First-principles data

Compound, Case, Method, Remark, Relative energy with respect to the wurtzite phase [meV per formula unit]
AlN in the NaCl (B1) structure containing 25% magnesium and 25% tin on the metal sites, "relaxed lattice parameters and positions (zero stress), one Al₂₄Mg₁₂Sn₁₂N₄₈ SQS, no configurational averaging", r²SCAN+rVV10, this method missed its lab check, 231.5
zinc blende GaN with Li on 16.7% of the cation sites and Ta on 16.7% of the cation sites, "stress-free, one quasi-random Ga32Li8Ta8N48 cell", LDA, not checked against measurements, -22.7
"AlN with dual cation substitution by Li (4.17%) and P (4.17%) in the layered-hexagonal (h-BN-type) phase, layers held planar", "relaxed lattice parameters and positions (zero stress), one Al₄₄Li₂P₂N₄₈ SQS, no configurational averaging", HSE06 on r²SCAN+rVV10 geometries, not checked against measurements, 219.1
"GaN with dual cation substitution by Be (16.7%) and Si (16.7%) in the layered-hexagonal (h-BN-type) phase, layers held planar", "relaxed lattice parameters and positions (zero stress), one Ga₃₂Be₈Si₈N₄₈ SQS, no configurational averaging", HSE06 on r²SCAN+rVV10 geometries, not checked against measurements, 485.1
"zirconium-doped, cation-deficient ZnO, hexagonal BN-like polymorph with planarity enforced, 4.17% dopant and 4.17% compensating vacancies on cation sites", "relaxed lattice parameters and positions (zero stress), one Zn₄₄Zr₂O₄₈ SQS, no configurational averaging", LDA, not checked against measurements, 86.4
rock salt Zn0.67Mg0.33O with uncompensated vacancies on 4.17% of the O sites, "relaxed lattice parameters and positions (zero stress), one Zn₃₂Mg₁₆O₄₆ SQS, no configurational averaging", LDA, the same calculation in r2SCAN+rVV10 missed its lab check, 74.7
B3-type GaN with Dy at 4.17% cation-site occupancy, "relaxed lattice parameters and positions (zero stress), one Ga₄₆Dy₂N₄₈ SQS, no configurational averaging", LDA, not checked against measurements, 16.5
"layered hexagonal (held flat) AlN with Mg on 12.5% of the cation sites and Hf on 12.5% of the cation sites, with the dopants confined to every second basal plane", "stress-free, Al36Mg6Hf6N48 cell", r²SCAN, not checked against measurements, 149.3